Simulation summary

r2SCAN predicts that NbCo2 in P6_3/mmc, no. 194 (-1.5% biaxial strain parallel to (10-10)) has an electronic DOS in a window of about ±0.4 eV centered on the Fermi energy of 1.150 states/eV per atom, a DOS spin polarization near E_F of -18.73 % and a maximum local spin moment of 1.811 μB. LDA predicts that LiAgCu4Ga2S8 in Amm2 has an electronic DOS in a window of about ±0.4 eV centered on the Fermi energy of 0.636 states/eV per atom. r2SCAN gives Mg4Pd3Cu in Cmcm, no. 63 an electronic DOS in a window of about ±0.4 eV centered on the Fermi energy of 0.339 states/eV per atom and a relative energy E_rel (reference: I4/mmm ordering) of 0.616 meV atom⁻¹. r²SCAN+D3(BJ) predicts that NbPt4Se8Te2 in P3m1, no. 156 ((0001) in-plane biaxial strain of +2.4%, no out-of-plane cell relaxation) has an electronic DOS in a window of about ±0.4 eV centered on the Fermi energy of 0.328 states/eV per atom, an energy difference ΔE with respect to the unstrained lattice of 15.42 meV atom⁻¹ and a direction-averaged in-plane stress σ_ip (positive for tension) of 4.359 GPa. HSE06 gives ordered Hf0.5Ti0.5Ag5 in I4/mmm, no. 139 (-0.5% [001] uniaxial strain) an electronic DOS in a window of about ±0.4 eV centered on the Fermi energy of 0.469 states/eV per atom, an energy difference ΔE with respect to the unstrained lattice of 0.044 meV atom⁻¹ and a uniaxial normal stress (compression negative) of -0.284 GPa. rev-vdW-DF2 predicts that Ru2NiCuAl2 in P4mm, no. 99 (at a pressure of 10 GPa) has an electronic DOS in a window of about ±0.4 eV centered on the Fermi energy of 0.816 states/eV per atom. PBEsol gives TaNb2TiCo8 in P3m1, no. 156 an electronic DOS in a window of about ±0.4 eV centered on the Fermi energy of 1.420 states/eV per atom, a DOS spin polarization near E_F of -7.29 %, a Hill shear modulus of 103.5 GPa, a Young's modulus E in the Hill approximation of 272.4 GPa, an elastic modulus C11 of 411.2 GPa and an elastic modulus C12 of 153.3 GPa. LAK gives BaPtPb in P213 (on the lattice of BaPtGe) (remark: doubtful: the average over energy may be far from the value at the Fermi level itself, and can even change the other way) an electronic DOS in a window of about ±0.4 eV centered on the Fermi energy of 0.294 states/eV per atom. BEEF-vdW gives MoWIr6Ge8 in R3, no. 146 (at a pressure of 12 GPa) an electronic DOS in a window of about ±0.4 eV centered on the Fermi energy of 0.503 states/eV per atom. LDA gives Zr3P4 in I-43d, no. 220 an electronic DOS in a window of about ±0.4 eV centered on the Fermi energy of 0.241 states/eV per atom. PBEsol gives NiTaF6 in I4/mmm, no. 139 an electronic DOS in a window of about ±0.4 eV centered on the Fermi energy of 1.071 states/eV per atom, a DOS spin polarization near E_F of -37.99 % and a maximum local spin moment of 1.070 μB. HSE06 predicts that Cd5S2Se2Te in P1 (Cm order with 58% unlike pairs) has an electronic DOS in a window of about ±0.4 eV centered on the Fermi energy of 0.058 states/eV per atom. WC predicts that Au3AgIn3Sb2 in C222_1, no. 20 has an electronic DOS in a window of about ±0.4 eV centered on the Fermi energy of 0.357 states/eV per atom. r²SCAN+D3(BJ) gives VSeS in Pm, no. 6 (ferromagnetic) an electronic DOS in a window of about ±0.4 eV centered on the Fermi energy of 0.392 states/eV per atom, a DOS spin polarization near E_F of 4.62 % and a maximum local spin moment of 1.026 μB. LDA gives Zr2FeSi3 in P6_3/mmc, no. 194 an electronic DOS in a window of about ±0.4 eV centered on the Fermi energy of 0.663 states/eV per atom. PBEsol+SOC gives ScPd2Sb in P6_3/mmc, no. 194 an electronic DOS in a window of about ±0.4 eV centered on the Fermi energy of 0.555 states/eV per atom and an energy difference ΔE with respect to the Fm-3m phase of 20.25 meV atom⁻¹.